{"compound": "unpassivated CaO(100) surface", "system": "ligand transfer O* + CCl4 → O-CCl3* + Cl*, which hands Cl to a top Ca atom (originally bonded to 5 O), 1.37 nm² supercell", "method": "RPBE//r2SCAN+rVV10", "remark": "not checked against measurements", "energy of the product relative to the separated reactants [eV]": -1.93}
{"compound": "cleavage of the Si–O bond by H3PO4 in water for the Si(OH)F2-OSiH3 cluster model of SiO2", "system": "cluster-continuum, 1 added explicit waters, etchant at 1 M, addition–elimination via an adduct", "method": "DLPNO-CCSD(T)/CBS//B3LYP-D4 plus ωB97M-V/SMD solvation", "remark": "this method missed its lab check; the change with temperature is unreliable", "log10 k (Eyring, per bond, k in s⁻¹, 80 °C, 1 M etchant)": 2.2, "log10 k (Eyring, per bond, k in s⁻¹, 160 °C, 1 M etchant)": 2.3}
{"compound": "GaAs", "space_group": "F-43m", "system": "Si on Ga's site at the As core of the Frank partial of vacancy type, b = 1/3⟨111⟩, ξ = ⟨110⟩, SF plane (111), best core geometry from the search, supercell length 16.0 Å per defect along the line", "method": "HSE06 on r2SCAN geometries", "remark": "not checked against measurements; includes the potential of a charged line, which depends on the cell", "Fermi level above the bulk VBM at which the defect at the core changes between charge states +1 and -1 [eV]": 0.92}
{"compound": "zinc blende SiGe", "space_group": "F-43m", "system": "Co interstitial, an ordered alloy, charge 0, spin 3/2, about Td symmetry, nucleus: Si with 4 Ge at 2.40 Å, 9.9 Å from the atom with the most spin, mean of 12 alike", "method": "r2SCAN on HSE06 geometries", "remark": "the isotropic part lacks core polarization", "²⁹Si isotropic hyperfine coupling constant [MHz]": -1.43, "anisotropic HF interaction constant b for ²⁹Si (defined by A∥ = a + 2b) [MHz]": -0.11}
{"compound": "Ge(111), with one Cl on each top Ge atom", "system": "recoil ejection of GeCl from the surface, kick along the outward normal to the group GeCl as a whole, which has 3 Ge-Ge bonds to the surface and whose Ge lies 2.16 Å below the highest atom, 1.25 nm² cell at 0 K", "method": "r2SCAN molecular dynamics", "remark": "this method missed its lab check on differences between elements' cohesive energies; the threshold for a recoil of one of its atoms alone could be quite different", "threshold recoil energy Eth [eV]": 5.78, "threshold recoil energy normalized to the frozen-atom removal energy": 1.22}
{"compound": "amorphous In-Ga-Zn oxide (In:Ga:Zn = 1:1:4)", "system": "In atom (bonded to 4 O and 1 H; to 5 O without the defect; 1.89 Å from the defect) at an O vacancy holding two H (charge 0; as two H on metals; the missing O was bonded to 2 In and 2 Zn; nearest metals In at 2.0 Å, Zn at 2.1 Å, Zn at 2.2 Å, In at 2.9 Å and Ga at 3.1 Å)", "method": "r²SCAN", "remark": "such values missed their lab check, which had only other elements; a learned potential made the glass", "C_Q(¹¹⁵In) [MHz]": 175, "quadrupole asymmetry parameter η": 0.57}
{"compound": "amorphous oxide of Ga and Zn in the atomic ratio 1:5", "system": "Zn atom (neighbours O at 1.89 and 1.97 Å; H at 1.58 Å; nearest metal Zn at 3.16 Å; 1.58 Å from the defect) at an O vacancy with one H 2.4 Å away (charge 0; as H on metal; the missing O was bonded to 1 Ga and 3 Zn; the metals nearest to the vacant site are Ga at 1.7 Å, Zn at 2.1 Å, Zn at 2.1 Å, Zn at 2.5 Å and Ga at 3.2 Å)", "method": "r²SCAN", "remark": "a learned potential made the glass; this form is never the stable one in HSE06", "s-orbital spin population in the atom's PAW sphere [electrons]": -0.002, "p-orbital spin population in the atom's PAW sphere [electrons]": 0.011, "d-projected spin population within the atomic PAW sphere [electrons]": 0.010}
{"compound": "cubic diamond (C)", "system": "substitutional Al neighboring substitutional N, charge +1, spin 1/2, about Cs symmetry, nucleus: C with 4 C at 1.53 to 1.54 Å, 2.37 Å from the atom with the most spin, mean of 2 alike", "method": "r2SCAN on HSE06 geometries", "remark": "probably depends on the cell's size; in a test radical the isotropic part was over 25% off the all-electron value", "carbon-13 contact hyperfine coupling [MHz]": 7.46, "dipolar part of the ¹³C hyperfine interaction, (A∥ − A_iso)/2 [MHz]": 3.60}
{"compound": "α-cristobalite SiO2(101) slab with 4.9 single Si–OH groups per square nanometer of surface", "system": "reaction Ga-O-H* + InMe3 → Ga-O-InMe2* + CH4 (next cycle's ligand exchange; following O-H* + GaMe3 → O-GaMe2* + CH4 and then O-GaMe2* + H2O → O-GaMe(OH)* + CH4 and then O-GaMe(OH)* + H2O → O-Ga(OH)2* + CH4; the grafted Ga is bonded to one O and one OH of the surface), cell area 1.63 nm²", "method": "r2SCAN+rVV10", "remark": "the reference surface relaxed to a lower form; the starting fragment isn't quite the equation's", "zero-point correction to the barrier height measured from the adsorbed reactants [eV]": -0.11, "ZPE correction to the TS energy (relative to separated reactants) [eV]": -0.06, "change in zero-point energy upon adsorption, before any reaction [eV]": 0.04, "ZPE correction to the reaction energy from separated reactants to separated products [eV]": 0.03}
{"compound": "cubic In2O3", "system": "Mn replacing In, C2 In site, charge state +2, 2 unpaired electrons, phonon scattering by free carriers neglected, 1e20 cm⁻³ defects", "method": "r2SCAN + T-matrix and Boltzmann transport", "remark": "this method missed its lab check on dopants that give free carriers; the defect's scattering is probably a little low; leaves out scattering by the defect's spin or reorientation; sensitive to a small gap between the defect's levels", "lattice thermal conductivity at 300 K with defect scattering from force-constant changes only [W/mK]": 11.8}
{"compound": "reaction AlH(hfac)* → Al(hfac)* + H* on Al/Cu-terminated θ-CuAl2(101)", "system": "hfac: hexafluoroacetylacetonate", "method": "harmonic transition-state theory on r2SCAN+rVV10//rev-vdW-DF2", "remark": "the same calculation in rev-vdW-DF2 missed its lab check on barriers", "log10 of the rate constant of the forward reaction in s⁻¹ at 200 °C": 6.9, "log10 of the rate constant of the forward reaction in s⁻¹ at 300 °C": 8.1, "log10 of the rate constant of the forward reaction in s⁻¹ at 400 °C": 8.9, "log10 of the reverse reaction rate per site in s⁻¹ at unit coverages and 300 °C": 7.4}
{"compound": "uncovered (111) face of platinum", "system": "surface Pt atom (bonded to 9 Pt, and to C of the adsorbate; 0.1 Å above the adsorbate-free surface's top heavy atom; one of 3 alike) beside the adsorbed product of the step Pt(MeCp)Me3 → C9H15Pt* + H* (Pt(MeCp)Me3 dissociates at a C-H bond of the ring's methyl), adsorbed at an areal density of 0.94/nm²", "method": "PBEsol ΔSCF on r2SCAN+rVV10 geometries", "remark": "its lab check passed, but had no case like this; the program warned about the relaxation's electronic state; the product may have lower forms", "Pt 4f7/2 BE (vs. EF, one-point calibration to experiment) [eV]": 71.04, "XPS chemical shift of Pt 4f7/2 from the substrate component [eV]": -0.02}